Calculated properties

Compound; Space group; System; Method; Result
Sb2AsS2; C2/m; point defect Si(As), sublattice concentration 1/6; r2SCAN+D3(BJ); substitution energy 1.03 eV
Y2ScGa9; P4/mmm; neutral Y interstitial, 24-atom cell; r2SCAN; density of states within about 0.4 eV of the Fermi level 0.382 states/eV per atom
GaAl3P2As2(11-20) slab; P3m1; film thickness 3.9 Å; r2SCAN+rVV10; electron affinity 3.67 eV
ZnSnO3(010) slab; Pnc2; film thickness 15.6 Å; mBEEF; electron affinity 4.84 eV